Computed values

adsorbate-free Mo (110) facet, surface Mo atom (bonded to 10 Mo, and to N of the adsorbate; 0.1 Å above the adsorbate-free surface's top heavy atom; one of 3 alike) beside the adsorbed product of the step NH2* → NH* + H* (earlier: NH2 is adsorbed alone), areal coverage of 0.89 per square nanometer by r²SCAN+rVV10 (remark: the product may have lower forms) => shortest bond length Mo-Mo 2.67 Å, longest bond length Mo-Mo 3.18 Å, bond length Mo-N (to the adsorbate) 2.08 Å